Simulation summary

Formula, Symmetry, Case, Functional, Remark, Result
clean (100) surface of TiN, -, "C atom (in C3H10NSi; bonded to 3 H and Si; one of 3 alike) of the adsorbed product of the step SiMe3(NHSiMe3) → SiMe3* + NHSiMe3*, at a coverage of 0.86/nm²", r2SCAN on r2SCAN+rVV10 geometries, the program warned about the relaxation's electronic state; the product may have lower forms, ground-state partial charge on C from Bader analysis -0.63 e; initial-state C 1s CLS range over like atoms (max − min) 0.25 eV
"hydroxylated α-Al2O3(0001), with 15.3 bridging OH per nm²", -, "N atom (in a molecule with no bond to the surface; bonded to 2 H and C; accepting an H bond from O) of intact adsorbed (3-aminopropyl)triethoxysilane, coverage 0.73 per nm²", r2SCAN+rVV10, -, "shortest N–H bond 1.01 Å; longest N–H bond length 1.02 Å; N-C bond distance 1.46 Å; H-bond distance as acceptor, measured to the H on the donor O 1.82 Å; z − z(top heavy atom of the adsorbate-free surface) 2.5 Å"
the reaction Ir(CH2CHCH2)(CO)3* → Ir(CO)3* + CH2CHCH2* on Ir(111) precovered with 5.6 NH per nm², -, 1.61 nm² cell, r2SCAN+rVV10//rev-vdW-DF2, "the same calculation in rev-vdW-DF2 missed its lab check on clean surfaces' barriers; the layer has a lower arrangement that the search missed; the barrier may be far too high, as the path may not begin at the reactant's lowest pose; the layer rearranges into a higher form than its reference, and a lower one may exist; the search may have missed a lower arrangement of the layer; the barrier may be far too high, as the top wasn't joined to the reactant; no saddle, as the path falls straight to the products", "barrier along the proposed path, relative to the gas-phase reactant -2.52 eV"
"reconstructed α-cristobalite SiO2(101) bearing NH2, after adsorption of 1.2 HF/nm²", -, lateral cell area of 1.63 nm², r2SCAN+rVV10, "the surface is metastable, as it has a lower form", mean Bader charge per added fluorine atom bonded to 1 Si -0.87 e; mean F-Si bond distance for added F coordinated to 1 Si 1.586 Å
interstitial oxygen near the interface between amorphous HfO2 and monolayer WSe2, -, "6.8 Å into the amorphous HfO2 from interface 2, bonded to 2 Hf + 1 O at charge 0, bonded to 3 Hf at charge -2, Fermi level at the VBM of monolayer WSe2, against O2 molecules", HSE06+D3(BJ), one site in one model; not checked against measurements, formation energy (q = 0) 0.71 eV
clean (100) surface of TaC, -, "etch step CCl4(g) → CCl3 (on 2 Ta) + Cl (on 1 Ta), where the CCl3 is held only through its Cl, with no bond from its C to the surface (CCl4 breaking its C-Cl bond), lateral cell area of 1.29 nm²", rev-vdW-DF2//r2SCAN+rVV10, not checked against measurements; a far lower form of the product probably exists, energy of the product relative to the separated reactants -2.42 eV
monoclinic ZrO2, P21/c, "Cl on O's site next to Sc on Zr's site, charge +1, spin 1/2, on the O site with 3 Zr at a mean 2.09 Å, about C1 symmetry, nucleus: Zr with 7 O at 2.04 to 2.27 Å, 2.18 Å from the atom with the most spin", DD-PBE0 on HSE06 geometries, this charge is never the stable one, ⁹¹Zr nuclear quadrupole coupling constant (NQCC) 13.6 MHz; atomic spin population (Voronoi partitioning) -0.013 electrons
wurtzite GaN, P63mc, "S on N's site next to Sn on Ga's site, net spin 0 μB at charge +2 and 1 μB at charge +1, in a metastable form at charge +2", DD-r2SCAN, the pair isn't bound at some charges; such values missed their lab check, "vertical electron photoionization energy of the defect in charge state +1 1.43 eV; Eem^vert (h⁺ capture, initial q = +1) 2.26 eV"